Simulation summary

Task: estimate the optB88-vdW//rev-vdW-DF2 result for the reaction Ru(dmbd)(CO)3* + O* → Ru(dmbd)(CO)2* + CO2* on Ru(0001) (dmbd: 2,3-dimethylbutadiene) (remark: the same calculation in rev-vdW-DF2 missed its lab check; a ligand is bound by another atom than usual; only an estimate, as no saddle converged).
Answer: activation barrier with respect to the separately adsorbed reactants 1.86 eV

Task: estimate the rev-vdW-DF2 result for the reaction RhF6* + BH2* → RhF5* + BH2F* on Rh(111) (remark: this method missed its lab check; further bonds break past the saddle).
Answer: activation barrier with respect to the separately adsorbed reactants 0.38 eV